## Ti2HfSnS8 [P-1]
DFT (LDA) results
remark: doubtful: it includes the strain energy of another functional's geometry
ΔH_mix relative to TiSnS4 (C2/m) and TiHfS4 (C2/m): 17.20 meV/atom